Computed values

[r²SCAN shifted to the HSE06 gap] CsUO3F (#11): refractive index n for 589 nm light polarised at 51° to the c axis = 1.80, principal refractive index at 589 nm (30° from a) = 1.91, nb(589 nm) = 1.91
[r²SCAN+U] LaMnAl11O19 (#186): distance to the convex hull = 0.0 meV atom⁻¹, ρ = 4.37 g cm⁻³
[r2SCAN meta-GGA] Ti5Ru4Pd (#123): volume per atom = 14.6 A^3/atom
[r2SCAN meta-GGA] PrNiP (#194): plasma energy ħω_p = 3.01 eV, Fermi velocity vF (rms) = 3.09 ×10⁵ m/s, bulk resistivity × electron mean free path = 18.1 ×10⁻¹⁶ Ω m², ħω_p,min = 1.85 eV, largest intraband plasma frequency = 3.45 eV, ρ0λ along the best axis = 14.3 ×10⁻¹⁶ Ω m²
[r2SCAN meta-GGA] Ba3SrSb2O9 (#164): basal-plane hole effective mass = 2.3 m_e, c-axis hole effective mass = 3.3 m_e
[r2SCAN meta-GGA] Ni5CoSe8 (#216): volume per atom = 17.9 A^3/atom
[r²SCAN+rVV10] ordered Sr0.75Ca0.25Po (#65): ⟨q_Bader⟩(Sr) = 1.45 e, ⟨q_Bader⟩(Ca) = 1.47 e, ⟨q_Bader⟩(Po) = -1.46 e
[r²SCAN+rVV10] KTl2In3Br6 (#12): main component Vzz of the EFG tensor at K = 1.07 ×10²¹ V/m², EFG asymmetry parameter η at the K site = 0.96, unsigned quadrupole coupling constant (QCC) of K = 1.57 MHz, highest K NQR frequency = 0.894 MHz, main component Vzz of the EFG tensor at Tl = 7.17 ×10²¹ V/m², EFG asymmetry parameter η at the Tl site = 0.32
[r2SCAN meta-GGA] ErMoO4Cl (#12): electron band mass = 1.50 m_e
[r2SCAN meta-GGA] Y2HfAs3 (#164): reflectance at 450 nm = 38 %, reflectance at 550 nm = 35 %, reflectance at 633 nm = 30 %, reflectance at 650 nm = 29 %
[r²SCAN+rVV10] RbAuZrS3 (P21/m): electron DOS mass mde = 1.6 m_e, effective density of states at the conduction band edge at 300 K = 5.3e+19 cm⁻³, energy of the next conduction band above the lowest one = 0.11 eV, effective hole mass = 1.0 m_e, m*_DOS,h = 2.0 m_e, hole effective density of states (Nv) at 300 K = 7e+19 cm⁻³
[r²SCAN+rVV10] GeI2 (#186): bulk modulus divided by modulus of rigidity = 1.77, longitudinal speed of sound = 2.50 km s⁻¹, transverse sound velocity = 1.42 km s⁻¹, Debye sound velocity vD = 1.58 km s⁻¹, Debye temperature TD = 143 K, κph,min = 0.27 W/(m·K)
[r2SCAN meta-GGA] Ca4MgZnGa2 (R-3m): volume per atom = 25.5 A^3/atom
[r²SCAN+U+rVV10] SrCo2Cl6 (#15): mean-field estimate of the ordering temperature = 34 K, θCW = -34 K, energy span of the magnon dispersion = 5.8 meV, largest spin-wave velocity = 2.9 km s⁻¹
[r2SCAN meta-GGA] La4In2C (#141): Bader volume averaged over La sites = 26.0 Å³, Bader volume averaged over In sites = 41.1 Å³, Bader volume averaged over C sites = 17.1 Å³
[r2SCAN meta-GGA] BaCaLa2Pt (#123): real part of the dielectric function at 633 nm = -4.0, absorptive part ε2 of the complex permittivity for 633 nm light = 15
[r2SCAN meta-GGA] TbCu4Al8 (#139): Bader volume averaged over Tb sites = 17.3 Å³, Bader volume averaged over Cu sites = 18.4 Å³, Bader volume averaged over Al sites = 13.0 Å³
[r2SCAN meta-GGA] PbZrO3 (#140): ⟨q_Bader⟩(Pb) = 1.40 e, ⟨q_Bader⟩(Zr) = 2.67 e, ⟨q_Bader⟩(O) = -1.36 e
[r2SCAN meta-GGA] Na6CoS4 (#186): closest Co–S contact distance = 2.32 Å, closest Na–S contact distance = 2.74 Å
[r2SCAN meta-GGA] Na2LiPdF6 (#14): Pd 4d PDOS per atom integrated over occupied states = 7.9, Pd 4d-band center vs. VBM (occupied states) = -3.27 eV, F 2p PDOS per atom integrated over occupied states = 5.7, F 2p-band center vs. VBM (occupied states) = -3.84 eV
[r2SCAN meta-GGA] Sc2Pt2CuZn (#72): unsigned quadrupole coupling constant (QCC) of Cu = 7.04 MHz, highest Cu NQR frequency = 3.83 MHz, main component Vzz of the EFG tensor at Zn = -2.76 ×10²¹ V/m², EFG asymmetry parameter η at the Zn site = 0.32, unsigned quadrupole coupling constant (QCC) of Zn = 8.14 MHz, highest Zn NQR frequency = 2.39 MHz
[HSE06 hybrid DFT] Rb2KInSb2 (#72): calculated Eg (direct) = 1.40 eV, bandgap calculated with spin–orbit coupling (SOC) = 1.24 eV, calculated lowest direct bandgap including spin-orbit interaction = 1.24 eV
[r2SCAN meta-GGA] CuSe3Br (#53): closest Cu–Se contact distance = 2.36 Å, closest Se–Se contact distance = 2.36 Å, closest Cu–Br contact distance = 2.50 Å
[r2SCAN meta-GGA] CoRh4Al5 (#123): modulus of rigidity = 121 GPa, Young's modulus (Y) = 303 GPa, Poisson ratio = 0.26, ρ = 7.82 g cm⁻³, bulk modulus B = 208 GPa, A^U = 0.03